Computed values

Calculations on a thin film exposing the (110) face of MnFe₂Ge (roughly 8 Å in thickness, outermost Fe sites occupied by Co) with PBEsol+DMFT yield a largest long-lived d-shell local moment in the paramagnetic state of 3.367 μ_B and a largest instantaneous d-electron local moment of 3.548 μ_B.
Calculations on lanthanum cobalt manganese oxide (La₂CoMnO₆) (P2₁/c, #14) with PBEsol+DMFT yield a largest long-lived d-shell local moment in the paramagnetic state of 2.960 μ_B and a largest instantaneous d-electron local moment of 3.148 μ_B.
With PBEsol+DMFT, we obtain for TiCoSi (P-62m) a largest long-lived d-shell local moment in the paramagnetic state of 0.163 μ_B and a largest instantaneous d-electron local moment of 1.608 μ_B.
Calculations on ZrV₄IrGa₂ (I4/mmm, #139) with PBEsol+DMFT yield a largest long-lived d-shell local moment in the paramagnetic state of 0.433 μ_B, a largest instantaneous d-electron local moment of 1.960 μ_B and an effective mass enhancement of 1.371.
Calculations on VMoTaO₆ (P4̄2₁m, #113) with PBEsol+DMFT yield a largest long-lived d-shell local moment in the paramagnetic state of 0.686 μ_B, a largest instantaneous d-electron local moment of 1.739 μ_B and an effective mass enhancement of 1.644.
With PBEsol+DMFT, we obtain for neutral H in an interstitial position in CrAl (P4/nmm, #129) (supercell size: 32 atoms) a largest long-lived d-shell local moment in the paramagnetic state of 0.185 μ_B and a largest instantaneous d-electron local moment of 1.946 μ_B.
With PBEsol+DMFT, we obtain for a (112̄0)-oriented Rb₂MnHgCl₆ surface (R3̄, #148) (d_slab = 10.9 Å) (remark: not the ground state) a largest long-lived d-shell local moment in the paramagnetic state of 4.864 μ_B and a largest instantaneous d-electron local moment of 4.878 μ_B.
Calculations on a (010)-oriented TaMn₂Co₃ surface (Cmmm, #65) (d_slab = 6.2 Å) with PBEsol+DMFT yield a largest long-lived d-shell local moment in the paramagnetic state of 3.670 μ_B and a largest instantaneous d-electron local moment of 3.804 μ_B.